Compound, Space group, System, Method, Remark, Result
alpha-quartz SiO2, P3221, "S on O's site next to interstitial Cu, charge 0, spin 1/2, about C1 symmetry, nucleus: O with 2 Si at 1.61 to 1.63 Å, 3.4 Å from the atom with the most spin", r2SCAN on HSE06 geometries, this charge is never the stable one; in a test radical the isotropic part was over 25% off the all-electron value, isotropic ¹⁷O HFCC -10.3 MHz; electron–nuclear dipolar coupling constant T for ¹⁷O (A∥ = A_iso + 2T) -2.64 MHz
monoclinic ZrO₂, P2₁/c, "vacancy-Ge pair (V_O–Ge_Zr), charge +1, spin 1/2, on the O site with 3 Zr at a mean 2.09 Å, about C1 symmetry, nucleus: O with 1 Ge at 1.96 Å and 2 Zr at 2.09 to 2.11 Å, 1.96 Å from the atom with the most spin", DD-PBE0 on HSE06 geometries, this charge is never the stable one, isotropic ¹⁷O HFCC -56.7 MHz; electron–nuclear dipolar coupling constant T for ¹⁷O (A∥ = A_iso + 2T) -17.6 MHz; ¹⁷O nuclear quadrupole coupling e²Qq/h -2.88 MHz; net unpaired spin inside the atomic Voronoi polyhedron 0.114 electrons